DFT results

- Zn2Ge2As3P (C2, #5): MACE-MPA-0 (machine-learned potential) lowest optical phonon at the zone centre (negative if imaginary) 75.32 cm⁻¹
- LuAlB2O6 (R-3, #148): PBEsol lowest optical phonon at the zone centre (negative if imaginary) 136.6 cm⁻¹, onset of strong absorption (10 per μm) 6.292 eV, reflectance at 589 nm 9.713 %, refractive index at 589 nm 1.905, extinction coefficient at 589 nm 0.000, refractive index at 193 nm 2.545
- Y2ZnHfO6 (C2/m, #12): SevenNet-l3i5+D3(BJ) (machine-learned potential) lowest optical phonon at the zone centre (negative if imaginary) -107.5 cm⁻¹
- CTe2 (Pbcn): PET-OMat-S+D3(BJ) (machine-learned potential) lowest optical phonon at the zone centre (negative if imaginary) 18.82 cm⁻¹
- HfZrB2 (P4/mmm, #123), cell parameters taken from HfZrC2: r2SCAN lowest optical phonon at the zone centre (negative if imaginary) 149.5 cm⁻¹
- TaIr3Al2 (P4/mmm, #123): HSE06 lowest optical phonon at the zone centre (negative if imaginary) 89.22 cm⁻¹
- YAu3Si2 (P6/mmm, #191): LDA lowest optical phonon at the zone centre (negative if imaginary) -58.12 cm⁻¹
- ZnSb2Te (R3m): PET-OMAD-S+D3(BJ) (machine-learned potential) lowest optical phonon at the zone centre (negative if imaginary) 47.94 cm⁻¹
- BaCdIrZn6 (P3m1, #156): r2SCAN lowest optical phonon at the zone centre (negative if imaginary) 53.56 cm⁻¹
- NaSrLaBr6 (P3, #143): PET-MAD-S 1.6 (machine-learned potential) lowest optical phonon at the zone centre (negative if imaginary) 50.88 cm⁻¹
- CdSn4Se5 (I4/mmm, #139): r2SCAN lowest optical phonon at the zone centre (negative if imaginary) -53.01 cm⁻¹
- C6H3I3 (P212121, #19), pressurized to 4.5 GPa: rVV10 lowest optical phonon at the zone centre (negative if imaginary) 33.83 cm⁻¹
- MoPt3Co2 (P-6m2, #187): EAM (force field) lowest optical phonon at the zone centre (negative if imaginary) 36.74 cm⁻¹
- Cr2WCo5 (Cmmm, #65): SevenNet-0 (machine-learned potential) lowest optical phonon at the zone centre (negative if imaginary) 38.01 cm⁻¹
- Li2InGaTe4 (I-42m, #121): PET-OMat-S (machine-learned potential) lowest optical phonon at the zone centre (negative if imaginary) 48.06 cm⁻¹
- Ti3Mo5 (Im-3m, #229): PBEsol lowest optical phonon at the zone centre (negative if imaginary) 164.1 cm⁻¹
- La2Te2HF (P-6m2, #187): PBEsol lowest optical phonon at the zone centre (negative if imaginary) 82.58 cm⁻¹, mean electronic relative permittivity 8.988, long-wavelength refractive index (mean over directions) 2.998
- NpAl3 (Pm-3m, #221), +1.5% axial strain in the [110] direction: r2SCAN (remark: not the ground state) lowest optical phonon at the zone centre (negative if imaginary) 172.8 cm⁻¹
- Hf6MoCu (Pmmm): MACE-MPA-0 (machine-learned potential) lowest optical phonon at the zone centre (negative if imaginary) 58.86 cm⁻¹
- PtNiAl2 (Fm-3m, #225): SevenNet-0 (machine-learned potential) lowest optical phonon at the zone centre (negative if imaginary) 10.86 cm⁻¹
- MgCdZnSe3 (Imm2): r2SCAN lowest optical phonon at the zone centre (negative if imaginary) 47.33 cm⁻¹
- Ca2CoPO6 (Fm-3m, #225): PBEsol lowest optical phonon at the zone centre (negative if imaginary) -176.4 cm⁻¹
- Sc2SnSb (Cmcm): HSE06 lowest optical phonon at the zone centre (negative if imaginary) 40.91 cm⁻¹
- Mg3AsCl3 (Pm): PET-OMAD-S (machine-learned potential) lowest optical phonon at the zone centre (negative if imaginary) 52.44 cm⁻¹
- In2Ga4AsPSb4 (Cm, #8): PET-OMAD-S (machine-learned potential) lowest optical phonon at the zone centre (negative if imaginary) 20.01 cm⁻¹
- Lu5FeAg4 (P4/mmm): MACE-MPA-0 (machine-learned potential) lowest optical phonon at the zone centre (negative if imaginary) 30.21 cm⁻¹
- CaPdPtGe2 (I-4m2, #119): PBEsol lowest optical phonon at the zone centre (negative if imaginary) 63.09 cm⁻¹
- YTiMoIr2 (I-4m2, #119): HSE03 lowest optical phonon at the zone centre (negative if imaginary) 115.8 cm⁻¹
- UV2 (Fd-3m), +1.5% uniaxial strain along [001]: PBEsol lowest optical phonon at the zone centre (negative if imaginary) 92.01 cm⁻¹
- TaNb2Al12 (Cm): PET-OMat-S (machine-learned potential) lowest optical phonon at the zone centre (negative if imaginary) 62.71 cm⁻¹
- WCu7 (Fm-3m, #225): MACE-MPA-0 (machine-learned potential) lowest optical phonon at the zone centre (negative if imaginary) 52.42 cm⁻¹
- Au3TaTe4 (P-42m, #111): MACE-MPA-0 (machine-learned potential) (remark: doubtful: it relaxed to a cell whose proportions differ from the given one's by over 8%) lowest optical phonon at the zone centre (negative if imaginary) -25.46 cm⁻¹